Within PBEsol, the La-Ru compound La$_3$Ru (#62) is found to have a near-Fermi-level density of states (DOS, window half-width ≈ 0.4 eV) of 1.139 states/eV per atom.